Calculated properties

Formula	Space group	System	Method	Result
ordered ZnS0.5Se0.5	P3m1, no. 156	(0001) biaxial strain, ε = -1.5%	PBEsol	out-of-plane strain normal to (0001) 0.951 %
NbW3	Pm-3m, no. 221	-	PBE	mean density of states in a window of roughly ±0.2 eV centred on EF 1.476 states/eV per atom; ⟨vF⟩ 3.420 10⁵ m/s
Zr3MoN4	P-6m2	-	PBEsol	formation energy from the elements -1.43 eV atom⁻¹
half-Heusler TiCoSb	F-43m	-	r2SCAN	electron band mass 2.02 mₑ